SevenNet-0 (machine-learned potential) run on Sn4GeSiO8 (space group P3m1) finished: ΔE_f = -1.48 eV per atom
r²SCAN run on Pd4GeSi (space group P-6m2) (remark: doubtful: it includes the strain energy of another functional's geometry) finished: ΔE_f = -0.42 eV per atom
GGA-PBE run on VPt2Pd (space group P21/m) finished: ΔE_f = -0.41 eV per atom
PBE+U run on Rb2AgFeF6 (space group I4/mmm) finished: ΔE_f = -2.59 eV per atom